Computed values

r2SCAN+rVV10 predicts that a loss peak (mostly the O-H stretch of weakly hydrogen-bonded OH bonded to Si) in the infrared difference spectrum (after less before, reacting groups only, field normal to the surface, 20 cm-1 line width) of the step O-H* + Hf(OMe)4 → O-Hf(OMe)3* + MeOH on low-cristobalite SiO₂(101) (single-silanol coverage: 4.9 nm⁻²) (computational cell 1.6 nm² in area) (remark: not checked against measurements; the product may have lower forms) has an infrared intensity lost (per cell, as that of one line of the same height) of 50 km/mol.